Simulation summary

O-site Cl dopant in low-density a-InGaZnO4 (5.53 g/cc), where the removed O had bonds to Zn (2.07 and 2.17 Å) and In (2.09 and 2.15 Å) by HISS (remark: a learned potential made the glass; not checked against measurements; one site in one model; includes a lasting rearrangement of the glass) -> Fermi level, counted upwards from the conduction band minimum, at which the ion takes two electrons and parts into a neutral O vacancy and a distant ion (charge +1) 0.07 eV
O-site F dopant in amorphous InGaZnO (In/Ga/Zn = 3/1/2), on a threefold-coordinated O site with In neighbors at 2.07, 2.13 and 2.15 Å in the pristine host by r2SCAN (remark: a learned potential made the glass; not checked against measurements; one site in one model; includes a lasting rearrangement of the glass) -> Fermi level, counted upwards from the conduction band minimum, at which the ion takes two electrons and parts into a neutral O vacancy and a distant ion (charge +1) 1.10 eV
substitutional fluorine impurity (F_O) in an amorphous oxide of Ga and Zn in the atomic ratio 2:1, 3-fold O site, pre-defect distances 1.80/1.84 Å to Ga and 2.13 Å to Zn by DD-PBE0 (remark: a learned potential made the glass; not checked against measurements; one site in one model) -> Fermi level, counted upwards from the conduction band minimum, at which the ion takes two electrons and parts into a neutral O vacancy and a distant ion (charge +1) -0.65 eV
F occupying the oxygen site in a-In2O3, O site, first-shell In at 2.12, 2.13, 2.26 and 2.36 Å in the undefected cell by HSE06 (remark: a learned potential made the glass; not checked against measurements; one site in one model) -> Fermi level, counted upwards from the conduction band minimum, at which the ion takes two electrons and parts into a neutral O vacancy and a distant ion (charge +1) 0.68 eV
O-site F dopant in amorphous InGaZnO (In/Ga/Zn = 4/1/1), averaged over sites by HSE06 (relaxed in HSE06) (remark: a learned potential made the glass; not checked against measurements; the sites that gave a value needn't be typical; some of the neutral vacancies are shallow in r2SCAN, and may ionise in a larger cell) -> Fermi level, counted upwards from the conduction band minimum, at which the ion takes two electrons and parts into a neutral O vacancy and a distant ion (charge +1) 0.80 eV
O-site Cl dopant in amorphous InGaZnO (In/Ga/Zn = 2/1/1), on a threefold-coordinated O site with In neighbors at 2.02, 2.06 and 2.12 Å in the pristine host by r2SCAN (remark: a learned potential made the glass; not checked against measurements; one site in one model) -> Fermi level, counted upwards from the conduction band minimum, at which the ion takes two electrons and parts into a neutral O vacancy and a distant ion (charge +1) 0.43 eV
Cl on O's site in amorphous In-Ga oxide (In:Ga = 1:5), at an O site originally bonded to Ga at 1.87 Å, Ga at 1.91 Å, Ga at 1.92 Å by HSE06 (remark: a learned potential made the glass; not checked against measurements; one site in one model; includes a lasting rearrangement of the glass) -> Fermi level, counted upwards from the conduction band minimum, at which the ion takes two electrons and parts into a neutral O vacancy and a distant ion (charge +1) 0.29 eV
Cl on O's site in amorphous In-Ga-Zn oxide (In:Ga:Zn = 4:2:3), at an O site originally bonded to In at 2.07 Å, In at 2.10 Å, In at 2.17 Å by HSE06 (remark: a learned potential made the glass; not checked against measurements; one site in one model) -> Fermi level, counted upwards from the conduction band minimum, at which the ion takes two electrons and parts into a neutral O vacancy and a distant ion (charge +1) 0.73 eV
O-site F dopant in amorphous InGaZnO (In/Ga/Zn = 3/1/1), O site with d(O–Ga) = 2.00 Å and d(O–In) = 2.19, 2.32, 2.34 Å in the defect-free cell by HSE06 (remark: a learned potential made the glass; not checked against measurements; one site in one model) -> Fermi level, counted upwards from the conduction band minimum, at which the ion takes two electrons and parts into a neutral O vacancy and a distant ion (charge +1) 1.42 eV
O-site Cl dopant in amorphous InGaZnO (In/Ga/Zn = 1/3/2), first coordination shell of the O site before defect formation: Ga 1.85 Å, In 2.06 Å, In 2.12 Å, Zn 2.47 Å by r2SCAN (remark: a learned potential made the glass; not checked against measurements; one site in one model) -> Fermi level, counted upwards from the conduction band minimum, at which the ion takes two electrons and parts into a neutral O vacancy and a distant ion (charge +1) -0.10 eV
O-site F dopant in amorphous InGaZnO (In/Ga/Zn = 3/2/1), O site originally coordinated by Ga (1.82 Å), Zn (1.88 Å) and In (2.14 Å) by r2SCAN (remark: a learned potential made the glass; not checked against measurements; one site in one model) -> Fermi level, counted upwards from the conduction band minimum, at which the ion takes two electrons and parts into a neutral O vacancy and a distant ion (charge +1) 0.68 eV
O-site F dopant in amorphous InGaZnO (In/Ga/Zn = 1/3/6), O site with d(O–Ga) = 1.83 Å and d(O–Zn) = 1.94, 1.94, 2.40 Å in the defect-free cell by HSE06 (relaxed in HSE06) (remark: a learned potential made the glass; not checked against measurements; one site in one model) -> Fermi level, counted upwards from the conduction band minimum, at which the ion takes two electrons and parts into a neutral O vacancy and a distant ion (charge +1) 0.34 eV
O-site Cl dopant in amorphous InGaZnO (In/Ga/Zn = 5/1/6), O site, original bond lengths 1.84 Å (Ga), 2.06 Å (In), 2.16 Å (In) by HSE06 (remark: a learned potential made the glass; not checked against measurements; one site in one model; a lower form exists) -> Fermi level, counted upwards from the conduction band minimum, at which the ion takes two electrons and parts into a neutral O vacancy and a distant ion (charge +1) 0.07 eV
F occupying the oxygen site in a-Ga2O3, on a threefold-coordinated O site with Ga neighbors at 1.83, 1.91 and 1.92 Å in the pristine host by DD-PBE0 (remark: a learned potential made the glass; not checked against measurements; one site in one model) -> Fermi level, counted upwards from the conduction band minimum, at which the ion takes two electrons and parts into a neutral O vacancy and a distant ion (charge +1) -0.79 eV
F on O's site in amorphous In-Zn oxide (In:Zn = 2:1), at an O site originally bonded to In at 2.09 Å, In at 2.22 Å, In at 2.25 Å, Zn at 2.47 Å by HSE06 (remark: a learned potential made the glass; not checked against measurements; one site in one model; includes a lasting rearrangement of the glass) -> Fermi level, counted upwards from the conduction band minimum, at which the ion takes two electrons and parts into a neutral O vacancy and a distant ion (charge +1) 0.60 eV
substitutional fluorine impurity (F_O) in an amorphous oxide of Ga and Zn in the atomic ratio 1:5, O site, first-shell Zn at 1.96, 2.00, 2.02 and 2.03 Å in the undefected cell by HSE06 (relaxed in HSE06) (remark: a learned potential made the glass; not checked against measurements; one site in one model) -> Fermi level, counted upwards from the conduction band minimum, at which the ion takes two electrons and parts into a neutral O vacancy and a distant ion (charge +1) 0.20 eV
substitutional chlorine impurity (Cl_O) in an amorphous oxide of In and Zn in the atomic ratio 1:3, on a fourfold-coordinated O site with Zn (1.92, 2.15 Å) and In (2.17, 2.43 Å) neighbors in the defect-free host by DD-PBE0 (remark: a learned potential made the glass; not checked against measurements; one site in one model; includes a lasting rearrangement of the glass) -> Fermi level, counted upwards from the conduction band minimum, at which the ion takes two electrons and parts into a neutral O vacancy and a distant ion (charge +1) 0.55 eV